Calculated properties

Q: What does r2SCAN give for PtCo(110) surface in P4/nmm (7.6 Å thick film)?
A: The DOS near E_F (about ±0.2 eV) is 0.923 states/eV per atom, the spin polarisation near the Fermi level is -53.64 % and the largest local spin magnetic moment μ_spin is 2.196 μ_B.

Task: estimate the vdW-DF-cx result for a sheet of Lu2PbCl2 in R-3m (1 layer).
Answer: DOS near E_F (about ±0.2 eV) 0.199 states/eV per atom

Q: What does HSEsol give for SnLaO(100) surface in P4/nmm (10.1 Å thick film) (remark: doubtful)?
A: The DOS near E_F (about ±0.2 eV) is 0.187 states/eV per atom.

Task: estimate the PBEsol result for GaV2C(11-20) surface in R-3m (4.4 Å thick film).
Answer: DOS near E_F (about ±0.2 eV) 0.540 states/eV per atom

Task: estimate the r2SCAN result for In2CoSc3 in P4/mmm.
Answer: DOS near E_F (about ±0.2 eV) 0.305 states/eV per atom, spin polarisation near the Fermi level 10.25 % and largest local spin magnetic moment μ_spin 1.601 μ_B

Task: estimate the optB88-vdW result for Al2Sc(10-10) surface in P63/mmc (4.6 Å thick film).
Answer: DOS near E_F (about ±0.2 eV) 0.590 states/eV per atom

Q: What does optPBE-vdW give for CoRhScSi2(100) surface in I-4m2 (5.8 Å thick film)?
A: The DOS near E_F (about ±0.2 eV) is 0.649 states/eV per atom.

Task: estimate the r2SCAN result for WHfO4(100) surface in P4/nmm (5.3 Å thick film) (remark: doubtful: the cells may differ in a second way, such as a distortion that only some of them made, so their differences needn't come from the stated change).
Answer: DOS near E_F (about ±0.2 eV) 0.530 states/eV per atom

Q: What does r2SCAN give for InSc3Mg(001) surface in Cmcm (7.0 Å thick film)?
A: The DOS near E_F (about ±0.2 eV) is 1.216 states/eV per atom.

Task: estimate the HSE06 result for Cu2Nb(11-20) surface in P6/mmm (6.4 Å thick film).
Answer: DOS near E_F (about ±0.2 eV) 0.616 states/eV per atom

Task: estimate the r2SCAN result for Rh5W(010) surface in Amm2 (8.2 Å thick film).
Answer: DOS near E_F (about ±0.2 eV) 1.222 states/eV per atom

Q: What does r2SCAN give for ZnPt2ScLa(100) surface in I-4m2 (6.1 Å thick film)?
A: The DOS near E_F (about ±0.2 eV) is 0.591 states/eV per atom.

Q: What does PBEsol give for ZnCa(11-20) surface in R-3m (8.7 Å thick film)?
A: The DOS near E_F (about ±0.2 eV) is 1.020 states/eV per atom.

Q: What does GAM give for InZnAgPd(110) surface in F-43m (6.8 Å thick film)?
A: The DOS near E_F (about ±0.2 eV) is 0.440 states/eV per atom.

Task: estimate the PBEsol result for CuNdSi in P63/mmc.
Answer: DOS near E_F (about ±0.2 eV) 3.111 states/eV per atom, spin polarisation near the Fermi level 88.12 % and largest local spin magnetic moment μ_spin 2.985 μ_B

Q: What does OFR2 give for SnCuPd in I4/mmm?
A: The DOS near E_F (about ±0.2 eV) is 0.367 states/eV per atom.